| compound | space group | case | theory | result |
|---|---|---|---|---|
| orthorhombic vanadium tungsten oxide VWO5 | No. 19 | element: Li | r2SCAN+U | average binding energy per Li atom in the voids 2.18 eV; mean lithium intercalation potential 2.18 V; volume increase of the Li-filled structure relative to the unfilled host 0.6 %; energy of the Li-filled structure relative to competing phases 140 meV/atom |
| PdMo2O8 | Pnnm | element: Li | HSE06 | average binding energy per Li atom in the voids 4.36 eV; mean lithium intercalation potential 4.36 V; volume increase of the Li-filled structure relative to the unfilled host 31.9 %; computed bandgap of the Li-filled structure 3.60 eV |